Relaxed structures from a DFT study of Zr on Cd's site in Mg3CdTe4 (P-43m)

They can include metastable forms and reference structures, such as a clean host or a free molecule. Learned potentials proposed many of the starting structures, and made any amorphous part.

A periodic cell (Cd5Mg18Te24Zr, charge +1, net moment 1 μB), relaxed in HSE06:
48
Lattice="6.4584 -6.4584 6.4584 6.4584 -6.4584 -6.4584 6.4584 12.9167 0" pbc="T T T"
Te 8.08 -4.842 -4.807
Te 11.278 -1.648 -4.811
Te 8.093 1.649 -4.809
Te 11.292 4.844 -4.81
Mg 9.736 -6.486 -3.195
Mg 6.431 -3.181 -3.2
Mg 9.687 0.001 -3.239
Mg 12.941 3.182 -3.203
Mg 9.638 6.487 -3.196
Te 4.822 -4.82 -1.64
Te 11.28 -4.81 -1.628
Te 8.107 -1.632 -1.638
Te 14.539 -1.63 -1.623
Te 4.834 1.63 -1.621
Te 11.269 1.632 -1.637
Te 8.093 4.808 -1.632
Te 14.55 4.82 -1.644
Zr 12.91 -12.91 0.002
Cd 6.458 -6.459 -0.002
Cd 12.921 -6.428 0.003
Mg 16.115 -3.254 -0.028
Mg 3.25 -3.25 0.02
Mg 9.689 -3.221 0.005
Cd 6.49 0.004 0.001
Cd 12.885 -0.006 0.002
Mg 9.683 3.22 0.003
Mg 3.257 3.253 -0.028
Mg 16.119 3.254 0.024
Cd 6.454 6.425 0
Te 11.282 -8.084 1.621
Te 8.089 -4.823 1.624
Te 4.827 -1.631 1.621
Te 11.273 -1.635 1.645
Te 8.098 1.637 1.645
Te 14.542 1.633 1.624
Te 11.281 4.824 1.622
Te 8.088 8.088 1.617
Mg 9.72 -6.416 3.202
Mg 6.5 -3.187 3.2
Mg 12.906 -3.222 3.23
Mg 9.684 0 3.234
Mg 6.463 3.223 3.231
Mg 12.868 3.189 3.202
Mg 9.647 6.418 3.196
Te 4.835 -4.837 4.799
Te 8.09 -1.624 4.843
Te 11.282 1.622 4.843
Te 14.526 4.844 4.803

A periodic cell (Cd5Mg18Te24Zr, net moment 2 μB), relaxed in HSE06:
48
Lattice="6.4584 -6.4584 6.4584 6.4584 -6.4584 -6.4584 6.4584 12.9167 0" pbc="T T T"
Zr 6.457 -6.457 -6.457
Te 8.119 -4.797 -4.802
Te 11.288 -1.62 -4.817
Te 8.083 1.622 -4.816
Te 11.251 4.8 -4.802
Mg 9.701 -6.451 -3.213
Mg 6.464 -3.215 -3.216
Mg 12.913 -3.229 -3.227
Mg 9.687 0.001 -3.222
Mg 6.455 3.229 -3.227
Mg 12.905 3.217 -3.217
Mg 9.671 6.455 -3.214
Te 11.254 -11.255 -1.661
Te 4.834 -4.833 -1.64
Te 11.292 -4.823 -1.619
Te 8.093 -1.625 -1.62
Te 14.557 -1.639 -1.64
Te 4.815 1.638 -1.638
Te 11.282 1.624 -1.617
Te 8.081 4.822 -1.622
Te 14.538 4.834 -1.643
Cd 6.458 -6.459 0.004
Cd 12.923 -6.469 -0.001
Mg 3.247 -3.241 -0.006
Mg 9.683 -3.231 0.006
Mg 16.127 -3.247 0.004
Cd 6.455 0.016 -0.004
Cd 12.92 -0.018 -0.002
Mg 3.244 3.247 0.004
Mg 9.688 3.232 0.005
Mg 16.124 3.243 -0.006
Cd 6.452 6.467 -0.004
Te 11.288 -8.102 1.624
Te 8.088 -4.825 1.639
Te 4.819 -1.618 1.623
Te 11.28 -1.637 1.638
Te 8.09 1.639 1.638
Te 14.551 1.622 1.624
Te 11.281 4.827 1.639
Te 8.081 8.105 1.623
Mg 9.699 -6.464 3.213
Mg 6.451 -3.212 3.213
Mg 9.685 0.001 3.227
Mg 12.916 3.213 3.214
Mg 9.67 6.467 3.212
Te 8.096 -1.638 4.819
Te 11.275 1.637 4.822
Te 14.574 4.797 4.796

A periodic cell (Cd5Mg18Te24Zr, charge -2, net moment 2 μB), relaxed in HSE06:
48
Lattice="6.4584 -6.4584 6.4584 6.4584 -6.4584 -6.4584 6.4584 12.9167 0" pbc="T T T"
Te 7.89 -5.022 -5.05
Te 11.21 -1.702 -4.853
Te 11.26 4.813 -4.554
Mg 6.464 -3.307 -3.354
Mg 9.575 -6.46 -3.341
Mg 9.613 0.03 -3.346
Mg 12.839 -3.276 -3.247
Mg 12.983 3.095 -3.218
Mg 9.57 6.555 -3.208
Te 11.202 -4.903 -1.68
Te 8.065 -1.674 -1.722
Te 11.258 1.536 -1.663
Te 4.862 1.691 -1.665
Te 8.025 4.821 -1.655
Te 14.558 4.806 -1.651
Te 11.196 -11.032 -1.609
Te 4.827 -4.787 -1.65
Te 1.902 -1.681 -1.628
Te 14.364 -1.674 -1.625
Mg 16.738 -2.663 -0.478
Mg 9.65 -3.257 -0.053
Cd 6.449 -0.026 -0.072
Mg 9.642 3.175 -0.117
Cd 12.89 6.435 -0.075
Cd 12.991 -6.356 0.025
Mg 3.142 3.146 -0.001
Cd 12.962 0.067 0.09
Mg 16.024 3.265 0.149
Cd 6.516 6.457 0.122
Mg 9.68 9.554 0.132
Te 11.234 4.775 1.445
Te 14.688 -4.685 1.473
Te 11.324 -8.037 1.605
Te 8.053 -4.842 1.627
Te 11.247 -1.683 1.583
Te 4.831 -1.617 1.613
Te 8.069 1.604 1.605
Te 14.372 1.783 1.8
Te 8.223 7.909 1.8
Mg 12.983 -3.26 3.109
Mg 9.756 -6.412 3.208
Mg 6.46 -3.179 3.227
Mg 9.686 -0.048 3.196
Mg 12.473 3.75 3.762
Mg 10.245 5.962 3.794
Te 8.087 -1.627 4.827
Te 11.29 1.439 4.84
Zr 12.534 6.073 6.071

A periodic cell (Cd5Mg18Te24Zr, charge -1, net moment 3 μB), relaxed in HSE06:
48
Lattice="6.4584 -6.4584 6.4584 6.4584 -6.4584 -6.4584 6.4584 12.9167 0" pbc="T T T"
Te 7.887 -5.035 -5.056
Te 11.216 -1.692 -4.845
Te 11.235 4.787 -4.605
Mg 9.58 -6.442 -3.34
Mg 6.493 -3.32 -3.347
Mg 9.643 0.02 -3.307
Mg 12.863 -3.264 -3.249
Mg 12.964 3.141 -3.182
Mg 9.61 6.532 -3.18
Te 11.214 -4.874 -1.686
Te 8.078 -1.673 -1.713
Te 4.866 1.681 -1.654
Te 11.202 -11.072 -1.649
Te 8.094 -8.084 -1.638
Te 4.848 -4.801 -1.638
Te 1.853 -1.694 -1.647
Te 14.44 -1.654 -1.63
Te 11.257 1.571 -1.636
Te 8.052 4.829 -1.622
Mg 16.375 -2.994 -0.156
Cd 6.466 -0.024 -0.067
Cd 12.954 -6.396 -0.024
Mg 9.666 -3.245 -0.039
Mg 3.146 3.132 0.012
Mg 9.667 3.207 -0.045
Cd 12.909 6.455 -0.027
Cd 12.932 0.039 0.063
Mg 16.072 3.29 0.104
Cd 6.472 6.442 0.09
Mg 9.72 9.594 0.102
Te 14.637 -4.73 1.506
Te 11.339 -8.052 1.617
Te 8.083 -4.83 1.643
Te 11.263 -1.666 1.608
Te 4.839 -1.604 1.62
Te 8.082 1.611 1.617
Te 11.264 4.807 1.559
Te 14.439 1.732 1.738
Te 8.17 7.966 1.748
Mg 9.765 -6.425 3.216
Mg 6.48 -3.167 3.22
Mg 12.972 -3.234 3.158
Mg 9.701 -0.017 3.214
Mg 12.761 3.46 3.474
Mg 9.903 6.285 3.478
Te 8.116 -1.625 4.83
Te 11.297 1.545 4.847
Zr 12.555 6.103 6.104

A periodic cell (Cd5Mg18Te24Zr, charge +2), relaxed in DD-RSH-CAM:
48
Lattice="6.4584 -6.4584 6.4584 6.4584 -6.4584 -6.4584 6.4584 12.9167 0" pbc="T T T"
Te 8.05 -4.862 -4.864
Te 11.321 4.864 -4.866
Te 11.273 -1.654 -4.81
Te 8.099 1.655 -4.808
Mg 9.756 -6.512 -3.18
Mg 6.399 -3.16 -3.179
Mg 9.688 0.001 -3.246
Mg 12.973 3.163 -3.181
Mg 9.618 6.514 -3.181
Te 8.114 -1.65 -1.655
Te 11.262 1.65 -1.654
Te 8.109 4.802 -1.651
Te 11.317 -11.317 -1.596
Te 8.098 -8.096 -1.646
Te 11.265 -4.804 -1.647
Te 14.527 -1.621 -1.622
Te 4.845 1.621 -1.62
Te 11.275 8.098 -1.643
Mg 16.078 -3.286 -0.072
Mg 3.293 3.285 -0.071
Zr 12.911 -12.911 0.002
Cd 6.458 -6.459 0
Cd 12.914 -6.405 0
Mg 9.695 -3.217 0.004
Cd 6.515 -0.003 -0.001
Cd 12.861 0.001 0
Mg 9.678 3.216 0.002
Cd 6.461 6.402 -0.004
Mg 9.631 -9.631 0.068
Mg 9.739 9.634 0.065
Te 11.273 -8.072 1.636
Te 8.089 -4.823 1.623
Te 4.838 -1.641 1.633
Te 11.265 -1.635 1.649
Te 8.106 1.638 1.649
Te 14.532 1.643 1.636
Te 11.282 4.824 1.621
Te 8.097 8.076 1.631
Mg 9.733 -6.377 3.19
Mg 6.54 -3.171 3.188
Mg 12.904 -3.221 3.222
Mg 9.684 0 3.232
Mg 6.464 3.221 3.222
Mg 12.827 3.171 3.189
Mg 9.634 6.377 3.185
Te 8.082 -1.615 4.847
Te 11.288 1.613 4.847
Te 14.503 4.863 4.867

A periodic cell (Cd5Mg18Te24Zr, charge +1, net moment 1 μB), relaxed in DD-RSH-CAM:
48
Lattice="6.4584 -6.4584 6.4584 6.4584 -6.4584 -6.4584 6.4584 12.9167 0" pbc="T T T"
Te 8.083 -4.837 -4.801
Te 11.272 -1.651 -4.806
Te 8.1 1.652 -4.805
Te 11.288 4.839 -4.803
Mg 9.736 -6.487 -3.197
Mg 6.428 -3.182 -3.2
Mg 9.687 0.001 -3.237
Mg 12.942 3.184 -3.202
Mg 9.638 6.488 -3.197
Te 4.817 -4.818 -1.643
Te 11.275 -4.807 -1.634
Te 8.11 -1.639 -1.643
Te 14.544 -1.633 -1.629
Te 4.829 1.633 -1.627
Te 11.266 1.638 -1.642
Te 8.099 4.805 -1.638
Te 14.555 4.818 -1.647
Zr 12.911 -12.91 0.003
Cd 6.458 -6.459 -0.001
Cd 12.921 -6.428 0.002
Mg 16.115 -3.253 -0.028
Mg 3.25 -3.25 0.02
Mg 9.688 -3.222 0.005
Cd 6.49 0.005 0
Cd 12.885 -0.007 0.001
Mg 9.684 3.221 0.003
Mg 3.257 3.252 -0.028
Mg 16.119 3.254 0.024
Cd 6.454 6.424 -0.001
Te 11.279 -8.089 1.624
Te 8.092 -4.819 1.63
Te 4.824 -1.636 1.624
Te 11.267 -1.638 1.65
Te 14.545 1.637 1.627
Te 11.278 4.82 1.628
Te 8.09 8.093 1.62
Te 8.104 1.64 1.65
Mg 9.72 -6.417 3.2
Mg 6.498 -3.188 3.201
Mg 12.906 -3.222 3.23
Mg 9.684 0.001 3.237
Mg 6.463 3.223 3.231
Mg 12.87 3.19 3.202
Mg 9.647 6.419 3.195
Te 8.073 -8.075 4.8
Te 8.093 -1.63 4.838
Te 11.279 1.628 4.839
Te 11.289 8.082 4.795

A periodic cell (Cd5Mg18Te24Zr, net moment 2 μB), relaxed in DD-RSH-CAM:
48
Lattice="6.4584 -6.4584 6.4584 6.4584 -6.4584 -6.4584 6.4584 12.9167 0" pbc="T T T"
Zr 6.457 -6.457 -6.457
Te 8.121 -4.795 -4.8
Te 11.285 -1.625 -4.814
Te 8.087 1.626 -4.813
Te 11.249 4.798 -4.8
Mg 9.7 -6.45 -3.214
Mg 6.464 -3.216 -3.217
Mg 12.913 -3.228 -3.227
Mg 9.687 0.001 -3.222
Mg 6.455 3.229 -3.228
Mg 12.905 3.218 -3.218
Mg 9.671 6.454 -3.215
Te 4.828 -4.829 -1.644
Te 11.288 -4.818 -1.622
Te 8.097 -1.629 -1.624
Te 14.56 -1.644 -1.643
Te 4.811 1.643 -1.641
Te 11.277 1.628 -1.621
Te 8.085 4.817 -1.626
Te 14.544 4.829 -1.647
Cd 6.458 -6.459 0.004
Cd 12.924 -6.469 -0.002
Mg 3.245 -3.24 -0.007
Mg 9.683 -3.231 0.006
Mg 16.129 -3.245 0.005
Cd 6.456 0.016 -0.004
Cd 12.92 -0.018 -0.002
Mg 3.242 3.246 0.005
Mg 9.688 3.232 0.005
Mg 16.125 3.242 -0.006
Cd 6.451 6.466 -0.004
Te 11.284 -8.106 1.628
Te 8.092 -4.821 1.643
Te 4.815 -1.622 1.628
Te 11.276 -1.641 1.641
Te 8.094 1.643 1.641
Te 14.555 1.626 1.629
Te 11.277 4.823 1.643
Te 8.086 8.109 1.627
Mg 9.699 -6.464 3.214
Mg 6.45 -3.213 3.215
Mg 9.685 0.001 3.226
Mg 12.917 3.214 3.215
Mg 9.67 6.467 3.213
Te 4.793 -4.795 4.795
Te 8.1 -1.642 4.815
Te 11.271 1.641 4.818
Te 14.576 4.795 4.794

A periodic cell (Cd5Mg18Te24Zr, charge -1, net moment 3 μB), relaxed in DD-RSH-CAM with forces of up to 0.12 eV/Å left:
48
Lattice="6.4584 -6.4584 6.4584 6.4584 -6.4584 -6.4584 6.4584 12.9167 0" pbc="T T T"
Te 7.898 -5.024 -5.045
Te 11.211 -1.698 -4.843
Te 11.235 4.787 -4.608
Mg 9.582 -6.446 -3.338
Mg 6.488 -3.318 -3.345
Mg 9.644 0.019 -3.307
Mg 12.863 -3.264 -3.25
Mg 12.962 3.145 -3.184
Mg 9.613 6.529 -3.182
Te 11.21 -4.87 -1.691
Te 8.081 -1.678 -1.718
Te 4.863 1.683 -1.659
Te 11.201 -11.078 -1.649
Te 8.098 -8.088 -1.641
Te 4.843 -4.798 -1.641
Te 1.849 -1.694 -1.648
Te 14.444 -1.659 -1.634
Te 11.253 1.575 -1.64
Te 8.055 4.825 -1.625
Mg 16.372 -2.998 -0.154
Cd 6.467 -0.025 -0.067
Cd 12.953 -6.397 -0.026
Mg 9.666 -3.245 -0.039
Mg 3.147 3.133 0.008
Mg 9.667 3.207 -0.045
Cd 12.91 6.455 -0.027
Cd 12.931 0.038 0.062
Mg 16.075 3.287 0.1
Cd 6.471 6.441 0.089
Mg 9.717 9.598 0.098
Te 14.636 -4.73 1.513
Te 11.334 -8.056 1.62
Te 8.087 -4.826 1.648
Te 11.259 -1.67 1.611
Te 4.836 -1.609 1.623
Te 8.085 1.615 1.621
Te 11.26 4.803 1.563
Te 14.448 1.734 1.739
Te 8.17 7.975 1.748
Mg 9.762 -6.428 3.218
Mg 6.476 -3.171 3.223
Mg 12.971 -3.233 3.159
Mg 9.701 -0.018 3.215
Mg 12.763 3.456 3.47
Mg 9.898 6.287 3.473
Te 8.119 -1.631 4.824
Te 11.292 1.548 4.843
Zr 12.576 6.123 6.126

A periodic cell (Cd5Mg18Te24Zr, charge -2, net moment 2 μB), relaxed in DD-RSH-CAM with forces of up to 0.10 eV/Å left:
48
Lattice="6.4584 -6.4584 6.4584 6.4584 -6.4584 -6.4584 6.4584 12.9167 0" pbc="T T T"
Te 7.898 -5.015 -5.042
Te 11.206 -1.707 -4.851
Te 11.261 4.814 -4.558
Mg 6.461 -3.306 -3.353
Mg 9.576 -6.463 -3.339
Mg 9.615 0.028 -3.344
Mg 12.839 -3.276 -3.248
Mg 12.979 3.1 -3.219
Mg 9.574 6.552 -3.21
Te 11.198 -4.897 -1.684
Te 4.822 -4.784 -1.652
Te 8.069 -1.679 -1.726
Te 11.254 1.54 -1.666
Te 4.858 1.693 -1.67
Te 8.029 4.817 -1.657
Te 14.562 4.803 -1.653
Te 11.197 -11.036 -1.609
Te 1.897 -1.679 -1.627
Te 14.368 -1.679 -1.629
Mg 16.738 -2.663 -0.478
Mg 9.649 -3.257 -0.053
Cd 6.449 -0.027 -0.073
Mg 9.643 3.176 -0.115
Cd 12.89 6.435 -0.074
Cd 12.99 -6.359 0.021
Mg 3.143 3.146 -0.004
Cd 12.96 0.066 0.089
Mg 16.029 3.264 0.145
Cd 6.514 6.455 0.12
Mg 9.678 9.559 0.128
Te 14.684 -4.688 1.482
Te 11.231 4.771 1.45
Te 11.319 -8.04 1.609
Te 8.058 -4.838 1.632
Te 11.243 -1.687 1.586
Te 4.828 -1.622 1.617
Te 8.072 1.607 1.608
Te 14.384 1.783 1.798
Te 8.221 7.921 1.797
Mg 12.981 -3.257 3.111
Mg 9.753 -6.415 3.21
Mg 6.457 -3.183 3.229
Mg 9.686 -0.048 3.196
Mg 12.474 3.75 3.761
Mg 10.243 5.962 3.793
Te 8.091 -1.633 4.821
Te 11.286 1.443 4.835
Zr 12.545 6.084 6.084

A periodic cell (Cd5Mg18Te24Zr, charge -1, net moment 1 μB), relaxed in DD-RSH-CAM with forces of up to 0.22 eV/Å left:
48
Lattice="6.4584 -6.4584 6.4584 6.4584 -6.4584 -6.4584 6.4584 12.9167 0" pbc="T T T"
Te 7.902 -5.019 -5.041
Te 11.215 -1.708 -4.84
Te 11.264 4.879 -4.615
Mg 6.467 -3.29 -3.354
Mg 9.592 -6.45 -3.33
Mg 9.625 0.033 -3.347
Mg 12.858 -3.267 -3.238
Mg 12.975 3.101 -3.229
Mg 9.55 6.591 -3.189
Te 11.213 -4.886 -1.681
Te 4.825 -4.775 -1.656
Te 8.075 -1.668 -1.734
Te 11.253 1.566 -1.673
Te 4.865 1.686 -1.661
Te 8.045 4.812 -1.667
Te 14.558 4.799 -1.675
Te 14.389 -1.651 -1.604
Te 1.863 -1.646 -1.616
Te 11.223 -11.112 -1.546
Mg 16.636 -2.81 -0.423
Mg 9.659 -3.241 -0.064
Cd 6.46 -0.036 -0.064
Mg 9.636 3.174 -0.097
Cd 12.908 6.444 -0.079
Cd 12.999 -6.348 0.011
Mg 3.154 3.151 -0.003
Cd 12.936 0.097 0.104
Mg 16.025 3.288 0.145
Cd 6.527 6.413 0.126
Mg 9.697 9.54 0.144
Te 14.704 -4.672 1.471
Te 11.239 4.785 1.459
Te 11.319 -8.032 1.606
Te 8.055 -4.824 1.621
Te 11.252 -1.68 1.585
Te 4.819 -1.632 1.623
Te 8.072 1.607 1.618
Te 14.375 1.823 1.812
Te 8.218 7.918 1.798
Mg 12.98 -3.26 3.109
Mg 9.77 -6.374 3.179
Mg 6.448 -3.198 3.232
Mg 9.664 -0.07 3.191
Mg 12.461 3.655 3.702
Mg 10.16 6.006 3.706
Te 8.076 -1.651 4.828
Te 11.29 1.41 4.837
Zr 12.604 6.049 6.106
